We ran rVV10 on a neutral iodine vacancy defect (site 2 of 5) in Ge<sub>3</sub>BrI<sub>5</sub> (space group P3m1, No. 156) (36-atom cell) and found that its mean outward NN displacement Δr around the defect is -0.210 Å and its greatest distance moved by any host atom is 0.470 Å.